Computed values

manganese tantalum oxide (MnTa$_2$O$_6$) (space group #136) / r2SCAN+U / pressure coefficient of the highest-frequency mode: 4.4 cm-1/GPa / Grüneisen parameter of the highest-frequency mode: 0.97 / minimum mode Grüneisen parameter for frequencies at or above 50 cm-1: -5.8 / elastic bulk modulus: 195 GPa
AgZnAsO$_4$ (space group #82) / DFT-r2SCAN / specific heat capacity at constant volume c$_V$ (T = 298 K): 0.431 kJ/(kg K)
TaON (space group #109), free holes / HSE06+SOC / peak τ-scaled power factor σS²/τ at 600 K under the constraint abs(S) ≥ 100 μV K⁻¹: 19 ×10¹⁰ W/(m K² s)
La2ScTaO7 (space group Imma), holes / HSE06+SOC / Seebeck coefficient S at T = 900 K and doping concentration 1e+18 cm⁻³: 774 μV K⁻¹ / Seebeck coefficient S at T = 900 K and doping concentration 1e+19 cm⁻³: 576 μV K⁻¹ / Seebeck coefficient S at T = 900 K and doping concentration 1e+20 cm⁻³: 378 μV K⁻¹ / Seebeck coefficient S at T = 900 K and doping concentration 1e+21 cm⁻³: 186 μV K⁻¹
double perovskite Ba$_2$YOsO$_6$, T = 300 K / DFT-r2SCAN / median free path ℓ of the phonons that carry heat: 13 nm / median group velocity of heat-carrying phonons: 2.9 km/s / median relaxation time τ of the heat carriers: 7.6 ps
hafnium zirconium nitride (HfZr$_2$N$_3$) (space group #164) / PBEsol+SOC / ħω_p,a: 8.4 eV / c-axis plasma frequency: 8.1 eV
silver copper platinum oxide (AgCuPtO$_4$) (space group #12), T = 600 K / DFT-r2SCAN / cutoff frequency for 50% of the phonon heat transport: 54 cm⁻¹ / cutoff frequency for 90% of the phonon heat transport: 231 cm⁻¹
rubidium sodium holmium fluoride (Rb$_2$NaHoF$_6$) (space group #87), CB electrons / DFT-HSE06 / Seebeck coefficient S at T = 300 K and doping concentration 1e+18 cm⁻³: -405 μV K⁻¹ / Seebeck coefficient S at T = 300 K and doping concentration 1e+19 cm⁻³: -214 μV K⁻¹ / Seebeck coefficient S at T = 300 K and doping concentration 1e+20 cm⁻³: -68 μV K⁻¹
Ba$_2$Cd(BO$_3$)$_2$ (space group #12) / DFT-r2SCAN (remark: without LO-TO splitting) / highest phonon wavenumber at q = 0 (without LO–TO splitting): 1229 cm⁻¹
intermetallic Pt$_3$In$_7$ (space group #229), free holes / r2SCAN+SOC (remark: The undoped crystal's own electrons and holes change the coefficient by 10 μV/K or more up to 10²¹ per cm³ at 300 K, up to 10²¹ at 600 K and up to 10²¹ at 900 K, and the second set's often at heavier doping and lower temperature too. Those values, of which some even have their sign reversed, hang on the overlap, and on giving electrons and holes the same relaxation time. HSE06 gives these bands no gap) / Seebeck coefficient S at T = 300 K and doping concentration 1e+18 cm⁻³: 0 μV K⁻¹ / Seebeck coefficient S at T = 300 K and doping concentration 1e+19 cm⁻³: 0 μV K⁻¹ / Seebeck coefficient S at T = 300 K and doping concentration 1e+20 cm⁻³: 0 μV K⁻¹ / Seebeck coefficient S at T = 300 K and doping concentration 1e+21 cm⁻³: -5 μV K⁻¹
Rb$_2$HfBrCl$_5$ (space group #107) / r2SCAN+rVV10 / specific heat capacity at constant volume c$_V$ (T = 298 K): 0.353 kJ/(kg K)
Y$_3$WO$_6$(BO$_3$) (space group #173), T = 600 K / DFT-r2SCAN / median free path ℓ of the phonons that carry heat: 7.5 nm / median group velocity of heat-carrying phonons: 3.0 km/s / median relaxation time τ of the heat carriers: 2.1 ps
magnesium mercury selenide (MgHgSe$_2$) (space group #31), T = 300 K / r2SCAN+rVV10 / cubic force at classical thermal amplitudes (% of harmonic): 26 / percentage contribution of four-phonon processes to the scattering of heat-carrying phonons: 38 / 100 × κ$_C$/(κ$_P$ + κ$_C$): 14
BiNiB$_3$O$_7$ (space group #39) / r2SCAN+U and HSE06 (remark: signs depend on the cell's orientation) / d$_{15}$: 6.2 pC/N / d$_{24}$: 8.2 pC/N / d$_{31}$: 1.7 pC/N / d$_{32}$: 2.2 pC/N / d$_{33}$: 3.6 pC/N
strontium scandium fluoride (SrSc$_2$F$_8$) (space group #12) / DFT-r2SCAN / Sr phonon band center: 124 cm⁻¹ / Sc phonon band center: 291 cm⁻¹ / F phonon band center: 305 cm⁻¹
RuGe$_4$P$_4$ (space group #1) / DFT-r2SCAN / high-frequency dielectric constant: 15.2 / ε$_{ionic}$: 3.28 / optical refractive index: 3.89 / optical birefringence: 0.147 / reflectance in the transparent region below the gap: 0.350 / electronic polarizability volume: 32.2 Å³ per formula unit